formula  space group  case  theory  remark  result
hexagonal Ga₅InSr₃Ba₂  P-6m2, no. 187  point defect Y(Sr) (14-fold site), 1/12 substitution  DFT (PBEsol)  -  density of states within about 0.4 eV of the Fermi level 0.586 states/eV per atom
orthorhombic In₂PAs(100) slab  Pmn2₁, no. 31  film thickness 10.6 Å  MS1  -  electron affinity 3.97 eV
tetragonal Al₂Ti  I4₁/amd, no. 141  point defect Mn(Al) (next to 6 Al and 6 Ti), Mn doping level: 6.25%  PBEsol+DMFT  -  largest lasting moment of a d shell in the paramagnet 2.265 μB; largest instantaneous moment of a d shell 2.832 μB
monoclinic CdAg₂P₂S₆  C2/c, no. 15  -  MACE-MPA-0+D3(BJ) (machine-learned potential)  without LO-TO splitting  top optical phonon 524 cm⁻¹
CoSb₂O₃Br₂  -  point defect Pb(Sb) in a sheet, Pb doping level: 25%  vdW-DF2  not the ground state; doubtful  work function 6.06 eV
hexagonal Co₃Rh(0001) slab  P6₃/mmc, no. 194  film thickness 8.1 Å  MACE-MPA-0 (machine-learned potential)  -  surface energy 2.09 J/m²
monoclinic Tl₂ScYTe₄  P2/m, no. 10  neutral point defect Va(Te) (next to 1 Sc, 3 Tl and 2 Y), supercell size: 32 atoms  revM06  doubtful  calculated widest gap near the Fermi level 1.904 eV
Ir₂Mo  -  (001)-cut slab, ~11 Å thick ({0001} of the parent hexagonal lattice), outermost Ir replaced by Co  DFT (r2SCAN)  doubtful  work function 4.38 eV